Relaxed structures from a DFT study of the gas-phase protolysis MoO2Br2 + CH3CH2OH → MoO2(CH3CH2O)Br + HBr

They can include metastable forms and fragments. Learned potentials proposed many of the starting structures.

A free molecule (1 Br, 2 C, 5 H, 1 Mo and 3 O atoms, singlet), relaxed in ωB97X-D3(BJ):
12
pbc="F F F"
Mo 1.686 -0.093 -0.915
Br 0.794 -0.92 -2.993
C -1.419 -0.387 0.446
H -2.218 -0.537 1.189
H -0.838 -1.321 0.386
H -1.887 -0.197 -0.532
C -0.54 0.78 0.857
H -0.041 0.587 1.821
H -1.123 1.709 0.95
O 0.479 1.044 -0.119
O 1.992 -1.384 0.097
O 3.114 0.719 -1.186

The reactants' complex (2 Br, 2 C, 6 H, 1 Mo and 3 O atoms, singlet), relaxed in ωB97X-D3(BJ):
14
pbc="F F F"
Mo 0.333 -1.428 1.634
Br -1.833 -0.679 2.435
Br 0.875 -3.135 -0.042
O 1.402 -0.161 1.588
O 0.792 -2.305 2.963
C 0.466 1.452 -1.232
H 0.295 2.525 -1.412
H 0.735 0.991 -2.197
H 1.313 1.344 -0.539
C -0.787 0.824 -0.653
H -1.061 1.274 0.311
H -1.65 0.928 -1.332
O -0.608 -0.582 -0.373
H -0.271 -1.047 -1.151
